tetragonal Au2HgSiTe4 (I-42m) / LDA / calculated band-gap energy: 0.00 eV